Simulation summary

Within MACE-MPA-0 (machine-learned potential), orthorhombic Ta$_{2}$VSi$_{2}$Ge (space group Cmmm, #65) (remark: without LO-TO splitting) is found to have a highest zone-center phonon of 412 cm-1.
trigonal Ga$_{4}$In$_{2}$PSb$_{5}$ (space group P3m1, #156) (under biaxial strain of +1.2% in the (11-20) plane) was studied in PBEsol (remark: without LO-TO splitting), where its highest zone-center phonon equals 325 cm-1.
Within r2SCAN, monoclinic Y$_{2}$Ni$_{2}$CSi$_{2}$ (space group C2/m, #12) (at 1.5 GPa) (remark: doubtful: two programs disagree under PBEsol; without LO-TO splitting) is found to have a highest zone-center phonon of 806 cm-1.
tetragonal MoCo (space group P4/mmm, #123) (+2% biaxial strain in (001), no Poisson relaxation) was studied in HSE06 (remark: without LO-TO splitting), where its highest zone-center phonon equals 231 cm-1.
Within LDA, Al5P2AsN2 (space group I-4m2) (at 1.5 GPa) (remark: without LO-TO splitting) is found to have a highest zone-center phonon of 628 cm-1.
tetragonal LaCoNiAs$_{2}$ (space group I-4m2, #119) was studied in PBEsol (remark: without LO-TO splitting), where its highest zone-center phonon equals 253 cm-1.
Within PBEsol, Au3Cu5 (space group Cmmm) (at 6 GPa) (remark: without LO-TO splitting) is found to have a highest zone-center phonon of 232 cm-1.
Within MACE-MPA-0+D3(BJ) (machine-learned potential), LiBO2 (space group C2/c) (remark: without LO-TO splitting) is found to have a highest zone-center phonon of 1115 cm-1.
Within vdW-DF2, cubic Sr$_{4}$Cd (space group Pm-3m, #221) (remark: without LO-TO splitting) is found to have a highest zone-center phonon of 141 cm-1.
cubic TaZn$_{7}$ (space group Fm-3m, #225) was studied in PET-OMat-S (machine-learned potential) (remark: without LO-TO splitting), where its highest zone-center phonon equals 201 cm-1.
Within HISS+SOC, trigonal Tl$_{2}$PbCl$_{6}$ (space group P-3m1, #164) (remark: without LO-TO splitting) is found to have a highest zone-center phonon of 298 cm-1.
tetragonal MgGa$_{2}$GeN$_{4}$ (space group I-42m, #121) was studied in PBEsol (remark: without LO-TO splitting), where its highest zone-center phonon equals 710 cm-1.